DFT results

An ordered monolayer of the phosphonic acid C8H19O3P (R-PO(OH)2 → RPO3H* + H*, R = octyl, H* on a surface anion) on bare rutile TiO2(110) was studied in r2SCAN+rVV10 on rev-vdW-DF2 geometries (remark: not checked against measurements; sensitive to the slab's thickness; a small difference, which magnifies errors; at one density or more, protons moved, so the layer isn't quite the equation's product), where its reaction energy per added molecule (on going from 2.61 to 3.49 per nm², negative if favourable) equals -2.5 eV.
Within optB88-vdW on rev-vdW-DF2 geometries, an ordered monolayer of the thiol C18H38S (R-SH → RS* + ½ H2, R = octadecyl) on bare Mo(110) (remark: not checked against measurements; a small difference, which magnifies errors) is found to have a reaction energy per added molecule (on going from 3.58 to 4.09 per nm², negative if favourable) of -4.0 eV and a reaction energy per added molecule (on going from 4.09 to 4.77 per nm², negative if favourable) of -4.4 eV.
An ordered monolayer of the phosphonic acid C11H25O4P (R-PO(OH)2 → RPO3H* + H*, R = 11-hydroxyundecyl, H* on a surface anion) on bare Cu2O(111) was studied in r2SCAN+rVV10 on rev-vdW-DF2 geometries (remark: not checked against measurements; a non-stoichiometric surface may be more stable; a small difference, which magnifies errors; at one density or more, not every molecule is bonded to the surface; at one density or more, protons moved, so the layer isn't quite the equation's product; at one density or more, includes a rearrangement of the surface), where its reaction energy per added molecule (on going from 3.23 to 4.84 per nm², negative if favourable) equals -2.9 eV.
An inhibitor layer of HCOOH (bound by HCOOH → CHO2* + ½ H2) on clean tungsten (110) surface (slab cell with a surface area of 1.48 nm²) was studied in rev-vdW-DF2//r2SCAN+rVV10 (remark: r2SCAN+rVV10 missed its lab check on layers' densities and losses), where its reaction energy per added molecule (from 4.7 to 6.1 per nm²) equals -2.31 eV and its reaction energy per added molecule (from 6.1 to 6.7 per nm²) equals -1.90 eV.
Within optB88-vdW//r2SCAN+rVV10, an inhibitor layer of trimethoxy(phenyl)silane (bound by SiPh(OMe)3 → SiC9H13O3* + ½ H2) on bare Cu(111) (1.48 nm² cell) (remark: r2SCAN+rVV10 missed its lab check on layers' densities and losses; the full layer is unfavourable at 200 °C and 100 Pa; this layer may not form) is found to have a reaction energy per added molecule (from 1.3 to 2 per nm²) of -0.19 eV and a reaction energy per added molecule (from 2 to 2.7 per nm²) of 0.25 eV.
Within RPBE//r2SCAN+rVV10, an inhibitor layer of 1,2,4-triazole (bound by triazole → C2H3N3*) on bare Ru(0001) (1.57 nm² cell) (remark: r2SCAN+rVV10 missed its lab check on layers' densities and losses) is found to have a reaction energy per added molecule (from 3.8 to 4.4 per nm²) of -0.43 eV.
An inhibitor layer of 1,2,4-triazole (bound by triazole → C2H2N3* + ½ H2) on bare TiN(100) (1.78 nm² cell) was studied in rev-vdW-DF2//r2SCAN+rVV10 (remark: r2SCAN+rVV10 missed its lab check on layers' densities and losses), where its reaction energy per added molecule (from 0 to 0.6 per nm²) equals -1.77 eV, its reaction energy per added molecule (from 0.6 to 1.1 per nm²) equals -1.73 eV, its reaction energy per added molecule (from 1.1 to 1.7 per nm²) equals -1.73 eV, its reaction energy per added molecule (from 1.7 to 2.2 per nm²) equals -1.80 eV, its reaction energy per added molecule (from 2.2 to 3.4 per nm²) equals -1.69 eV and its reaction energy per added molecule (from 3.4 to 3.9 per nm²) equals -1.72 eV.
An inhibitor layer of 1,2,4-triazole (bound by triazole + OH* → C2H2N3* + H2O) on amorphous Al2O3 with 7.2×10¹⁴ OH/cm² (slab cell with a surface area of 1.11 nm²) was studied in ωB97M-V//r2SCAN+rVV10 (remark: r2SCAN+rVV10 missed its lab check on layers' densities and losses; one patch of a glass that a learned potential made; sensitive to the site; some protons have moved; the slab has a lower form), where its reaction energy per added molecule (from 0 to 0.9 per nm²) equals -0.63 eV and its reaction energy per added molecule (from 0.9 to 1.8 per nm²) equals -0.56 eV.